{"formula": "Te4As3PI4", "sg": "P3m1", "case": "+2.4% uniaxial strain along [1-100], other dimensions held", "xc": "r2SCAN+D3(BJ)", "mean distance to the nearest neighbour [Å]": 2.806, "shortest distance from P to its first shell of neighbours [Å]": 2.640, "longest distance from P to its first shell of neighbours [Å]": 2.657}
{"formula": "In3AlAs4", "sg": "Pmm2, orthorhombic", "xc": "r2SCAN+SOC", "theoretical band gap [eV]": 0.52}
{"formula": "LiFeHf2O6", "sg": "R3, rhombohedral", "case": "lattice parameters set to LiFeTi2O6 values", "xc": "vdW-DF-cx+U", "largest spin moment on one atom [μB]": 4.293}
{"formula": "Mn6Bi3SeS2", "sg": "C2/m", "xc": "PBEsol", "volume [Å³ per atom]": 17.9}